DFT results

Q: What does HSE06//r2SCAN+rVV10 give for the reaction HF(g) → HF(surface, split or whole) on HF/wz-ZnO(10-10) adsorption system (8.9 molecules nm⁻², initially bare surface) (1.34 nm² cell) (remark: not checked against measurements; a rebuilt layer, which a real surface needn't reach)?
A: The average ΔE of reaction over the coverage range from zero to the present coverage is -1.29 eV and the mean energy of reaction for raising the coverage from 6.0 per nm² to this value is -1.09 eV.

Q: What does r2SCAN+rVV10 give for the reaction I(g) → I(surface) on I-adsorbed Al(110) (θ = 1.1 I/nm², initially adsorbate-free surface) (0.90 nm² cell) (remark: this method missed its lab check)?
A: The average ΔE of reaction over the coverage range from zero to the present coverage is -2.79 eV.

Q: What does HSE06//r2SCAN+rVV10 give for the reaction O(surface) + F2(g) → 2 F(surface) + 1/2 O2(g) on restructured fluorinated (-111)-oriented monoclinic HfO2 surface with F, after exchanging 1.5 × 10¹⁴ O atoms/cm² for 2 F apiece (1.31 nm² cell) (remark: not checked against measurements; a rebuilt layer, which a real surface needn't reach)?
A: The average ΔE of reaction over the coverage range from zero to the present coverage is -4.46 eV.

Q: What does RPBE//r2SCAN+rVV10 give for the reaction 2 N(surface) + 3 H2O(g) → 3 O(surface) + 2 NH3(g) on rearranged form of bare β-Si3N4(0001), after replacing 2 N by 3 O at 1.3 places per nm² (1.50 nm² cell) (remark: not checked against measurements; a rebuilt layer, which a real surface needn't reach; its edge-sharing tetrahedra may be unusually reactive)?
A: The average ΔE of reaction over the coverage range from zero to the present coverage is -4.41 eV and the mean energy of reaction for raising the coverage from 0.7 per nm² to this value is -4.71 eV.

Q: What does HSE06//r2SCAN+rVV10 give for the reaction Cl(surface) + 1/2 F2(g) → F(surface) + 1/2 Cl2(g) on Si(100)-(2×1), with one Cl on each dimer atom, after replacing 6.8 Cl per nm² by F (1.18 nm² cell) (remark: r2SCAN+rVV10 missed its lab check on metals)?
A: The average ΔE of reaction over the coverage range from zero to the present coverage is -2.12 eV.

Q: What does HSE06//r2SCAN+rVV10 give for the reaction HF(g) → HF(surface, split or whole) on hydroxylated anatase TiO2(001), with 4.7 terminal OH per nm², after adsorbing 4.7 HF per nm² (1.28 nm² cell) (remark: not checked against measurements; a rebuilt layer, which a real surface needn't reach)?
A: The average ΔE of reaction over the coverage range from zero to the present coverage is -1.02 eV and the mean energy of reaction for raising the coverage from 3.1 per nm² to this value is -0.99 eV.

Task: estimate the RPA@PBEsol//r2SCAN+rVV10 result for the reaction HCl(g) → HCl(surface, split or whole) on initially clean AlN(10-10) with 4.3 adsorbed HCl molecules per nm² (0.93 nm² cell) (remark: not checked against measurements).
Answer: average ΔE of reaction over the coverage range from zero to the present coverage -3.37 eV

Task: estimate the RPBE//r2SCAN+rVV10 result for the reaction 1/2 H2(g) → H(surface) on initially bare RuAl(110), after adsorbing 23.9 H per nm² (1.00 nm² cell) (remark: r2SCAN+rVV10 missed its lab check; r2SCAN+rVV10's magnetism here may be an artefact).
Answer: average ΔE of reaction over the coverage range from zero to the present coverage -0.28 eV and mean energy of reaction for raising the coverage from 16.0 per nm² to this value -0.07 eV

Task: estimate the r2SCAN+rVV10 result for the reaction HBr(g) → Br(surface) + 1/2 H2(g) on initially bare Cu(100), after adsorbing 1.0 Br per nm² (1.01 nm² cell) (remark: this method missed its lab check).
Answer: average ΔE of reaction over the coverage range from zero to the present coverage -1.85 eV

Q: What does RPBE//r2SCAN+rVV10 give for the reaction S(surface) + 1/2 O2(g) → O(surface) + 1/2 S2(g) on 1L MoS2, oxygen-for-sulfur substitution, 8.6 atoms/nm² (1.40 nm² cell) (remark: not checked against measurements)?
A: The average ΔE of reaction over the coverage range from zero to the present coverage is -0.49 eV.